Computed values

Mo at the coincidence interface of Rh(111) with two sheets of graphene, one solute atom per 0.81 nm², matched at 13:16 surface cells, rotated by 13.9°, graphene strained by -1.6% and -1.6%; rev-vdW-DF2 (remark: not checked against measurements; an idealized interface, with no sites tried inside the graphene); segregation energy at the most stable site, relative to a substitutional site in bulk Rh (negative = favorable segregation): -0.36 eV
Pt at the Rh Σ3 (112)[1$\bar{1}$0] symmetric tilt GB (fcc), Rh substitutional site, 0.5 Å off the boundary plane, 1 solute/0.71 nm²; r2SCAN (remark: this method missed its lab check); segregation energy ΔE$_{seg}$ from a bulk Rh substitutional site (negative if bound): -0.09 eV